tetragonal Bi₂CuO₄ (space group I4/mmm, no. 139), gold replacing copper (Au(Cu)), site fraction 1/5 / r2SCAN / length of lattice vector a: 3.948 Å / unit cell dimension c: 12.99 Å / average nearest-neighbor distance at the 4-coordinate dopant site: 2.075 Å / volume change per atom: 5.473 %
Ca2Ir2InSn3 (space group Cm), (010) surface, 6.5 Å film / HSE12s (remark: doubtful: it includes the strain energy of another functional's geometry) / surface energy γ: 1.18 J/m²
cubic VWMoRu (space group F4̄3m, no. 216), (110) slab, d_slab = 8.7 Å / PBEsol / mean density of states in a window of roughly ±0.2 eV centred on EF: 0.920 states/eV per atom
V5Au (space group P2/m) / vdW-DF2 / cell volume per atom: 14.9 Å3/atom
tetragonal Ga₂Te₅ (space group I4/m, no. 87), palladium replacing gallium (Pd(Ga)), site fraction 1/8 / PBEsol+DMFT / maximum long-time d-shell magnetic moment in the paramagnetic phase: 0.086 Bohr magnetons / largest instantaneous d-shell magnetic moment: 0.650 Bohr magnetons
tetragonal Zn₂GeSiAs₄ (space group I4̄, no. 82) / PBEsol (remark: doubtful) / me*: 0.05 m_0
orthorhombic TaAu₅ (space group Amm2, no. 38), neutral missing gold atom (v(Au)) (site 2 of 5), 36-atom host supercell, Ta-rich regime / r2SCAN+rVV10 (remark: doubtful: it includes the strain energy of another functional's geometry) / formation energy E_f: 1.29 eV
monoclinic MnCoSi₂ (space group C2/m, no. 12) / LDA / mean density of states in a window of roughly ±0.4 eV centred on EF: 0.387 states/eV per atom
triclinic HgPF₆Br (space group P1, no. 1), atomically thin sheet, 2-layer / vdW-DF3-opt2 (remark: doubtful: the gap is so narrow that the bands may be crossed or inverted) / theoretical Eg (direct): 0.062 eV
CdS (space group Cm), In substituting for Cd (site 6 of 6), 1 in 18 / r2SCAN / length of lattice vector a: 7.228 Å / lattice parameter b: 4.173 Å / unit cell dimension c: 20.55 Å / average nearest-neighbor distance at the 4-coordinate dopant site: 2.538 Å / volume change per atom: 1.020 %
trigonal ScHf₃C₂S₂ (space group P3m1, no. 156) / r2SCAN+D3(BJ)-ATM+SOC / mean density of states in a window of roughly ±0.2 eV centred on EF: 0.310 states/eV per atom
rhombohedral Ga₃Al₂P₄Sb (space group R3m, no. 160) / HISS / me*: 0.35 m_0
monoclinic W₂Mo₃Se₁₀ (space group Cm, no. 8), atomically thin sheet, 2-layer / r2SCAN-L / conduction band minimum below the vacuum level: 3.82 eV
rhombohedral Ba₂PI (space group R3̄m, no. 166), (112̄0) slab, d_slab = 7.0 Å / HSE12+SOC / theoretical Eg (direct): 1.497 eV
orthorhombic MoNi₂Si₃ (space group Pmc2₁, no. 26), iron replacing molybdenum (Fe(Mo)), site fraction 1/4 / HSE06 / ΔE_sub: 1.28 eV
triclinic Pb₂ZnSnSe₂Te₂ (space group P1̄, no. 2) / PBEsol (remark: doubtful: the cell and its end members may not have kept one structure) / E_mix (ref. PbSnSeTe and PbZnSeTe, both P2/m): 23.55 meV/atom
triclinic Y₈ZnAl₂ (space group P1̄, no. 2), lanthanum replacing yttrium (La(Y)) (next to 2 Al, 10 Y and 1 Zn), site fraction 1/24 / HSE06 / mean density of states in a window of roughly ±0.4 eV centred on EF: 0.771 states/eV per atom
trigonal ZrTaS₂Te₂ (space group P3m1, no. 156), niobium replacing tantalum (Nb(Ta)), site fraction 1/4 / optB88-vdW / mean density of states in a window of roughly ±0.4 eV centred on EF: 0.498 states/eV per atom
hexagonal YCu₃Al₂ (space group P6/mmm, no. 191) / r2SCAN / length of lattice vector a: 5.251 Å / unit cell dimension c: 3.945 Å
GaAlAsSb (space group R3m), (11-20) surface, 6.3 Å film / r2SCAN / surface energy γ: 0.66 J/m²
rhombohedral BSe (space group R3̄m, no. 166), atomically thin sheet, 1-layer-thick film / r2SCAN+rVV10 / conduction band minimum below the vacuum level: 2.67 eV
monoclinic Cd₇ZnSeTe₇ (space group Cm, no. 8), antimony replacing tellurium (Sb(Te)) (site 3 of 7), site fraction 1/21 / HSE06 / theoretical E_LUMO − E_HOMO: 0.000 eV
tetragonal BaMnFeP₂ (space group I4̄m2, no. 119) / MACE-MPA-0 (machine-learned potential) / incompressibility: 85 GPa
orthorhombic Sc₂HfPd₃Ge₃ (space group Amm2, no. 38), (010) slab, d_slab = 17.4 Å / r2SCAN / electron work function: 3.51 eV